Y₇IrO₁₂ in R3̄, No. 148 / the study of doping limits (r²SCAN, against HSE06's band edges) / VBM-referenced Fermi energy at the hole-doping limit -0.49 eV / n-type doping limit below the CBM 2.76 eV
Pd₁₂Cu₃Sn₄ in P6₃/m, No. 176 / r2SCAN / heat of formation -0.38 eV atom⁻¹
double perovskite Cs₂TlAgCl₆, (210) slab / r²SCAN+rVV10 / surface energy 0.33 J m⁻²
Cs2Ca6Ag2SnSb3 in P4mm / r²SCAN+rVV10 / total magnetic moment per atom 0.00 μB/atom
HgXe35 in P-6m2, (11-23) surface / r²SCAN+rVV10 / surface energy 0.07 J m⁻²
MoIr₂ in Pnma, No. 62 / r2SCAN / mean formation energy of a set of vacancies 2.80 eV
CaSc2Se4 in R-3m / r²SCAN+rVV10 / modulus of rigidity (G) 23 GPa / Young's modulus E 57 GPa
Cs2TiTe3 in Cmcm / HSE06 / calculated Eg^dir 1.16 eV / calculated Eg^SOC 1.11 eV